{"formula": "Zn and Si co-doped wurtzite GaN (8.33% and 8.33% of cation sites, respectively)", "case": "(0001) film at 0% biaxial strain, one quasi-random Ga40Zn4Si4N48 cell", "xc": "DFT (LDA)", "remark": "not checked against measurements", "unit-cell dimension a [Å]": 3.138, "lattice constant c [Å]": 5.123}
{"formula": "isolated neutral Zn–Mo atom pair", "case": "lowest electronic state found, relative to the separate atoms", "xc": "scalar-relativistic MP2", "remark": "not checked against measurements", "pair interaction energy at an interatomic distance of 1.3 Å [eV]": 36.81, "pair interaction energy at an interatomic distance of 1.4 Å [eV]": 24.65, "pair interaction energy at an interatomic distance of 1.5 Å [eV]": 16.82, "pair interaction energy at an interatomic distance of 1.6 Å [eV]": 11.72, "pair interaction energy at an interatomic distance of 1.8 Å [eV]": 5.273, "pair interaction energy at an interatomic distance of 2 Å [eV]": 2.071}
{"formula": "CF3COOH adsorbed on α-cristobalite SiO2(101) with 4.9 single silanols per nm²", "case": "coverage 0.61 per nm², intact", "xc": "r2SCAN+rVV10", "shortest hydrogen-to-acceptor distance, O-H···O, with the H from the adsorbate [Å]": 1.59, "largest-magnitude change in O-H bond length on adsorption (signed) [Å]": 0.041, "largest-magnitude change in C-O bond length on adsorption (signed) [Å]": -0.039, "largest-magnitude change in C-F bond length on adsorption (signed) [Å]": 0.017}
{"formula": "a free-standing (011) film of 8 cation layers cut from polar orthorhombic (Pca21) ZrO2", "case": "polar axis c, with 1 H2O taken up on each face and 1 × (H⁺ taken off on the positive face and H⁺ added on the negative face) per 38 Å² cell", "xc": "one-shot HSE06 on r2SCAN+rVV10 orbitals and geometries", "remark": "not checked against measurements; sensitive to the arrangement of H; the k-mesh can miss a band edge", "depth of the bulk conduction band minimum below the vacuum level of the positive polar face [eV]": 2.39, "bulk-based EA of the negatively polarized surface [eV]": 2.27}